{"compound": "BiInO3", "space_group": "Pna21", "method": "HSE", "theoretical lowest direct bandgap [eV]": 4.30}
{"compound": "tetragonal Zr₂WO₇", "space_group": "I4/mcm", "method": "r²SCAN+rVV10", "mass per unit volume [g/cm^3]": 5.36, "energy above the convex hull of competing phases [meV/atom]": 239, "cohesive energy [eV per atom]": 7.00}
{"compound": "monoclinic In₂IrO₅", "space_group": "Cc", "method": "r²SCAN", "heat of formation [eV per atom]": -1.4}
{"compound": "Ti3MoMn4", "space_group": "Im-3m", "method": "r²SCAN", "bulk modulus B [GPa]": 178}
{"compound": "orthorhombic Mg₃Ru₂In₅", "space_group": "Cmcm", "method": "r²SCAN", "heat of formation [eV per atom]": -0.2}
{"compound": "Ag4ZnS3", "space_group": "P21", "method": "r²SCAN+rVV10", "heat of formation [eV per atom]": -0.3}
{"compound": "rhombohedral Hf₂Zr₂Mo₃Mn₅", "space_group": "R3̄m", "method": "PBEsol+DMFT at 600 K with a fixed double counting, paramagnetic", "charge gap of the paramagnetic DMFT solution [eV]": 0.0, "instantaneous on-site magnetic moment m_inst (DMFT) [μ_B]": 2.87, "DMFT local moment m_loc on long timescales [μ_B]": 2.10}
{"compound": "monoclinic Li₂Ni₃O₅", "space_group": "C2/m", "method": "r²SCAN+U", "volume [Å³/atom]": 8}